In impurity at the (20-21) symmetric tilt boundary with [1-210] tilt axis in hexagonal close-packed Ru, one impurity atom per 0.72 nm²
functional: DFT (PBEsol)
remark: the same calculation in r2SCAN missed its lab check
min E<sub>seg</sub> vs. substitutional solute in bulk Ru (E<sub>seg</sub> < 0: segregation favored): -1.15 eV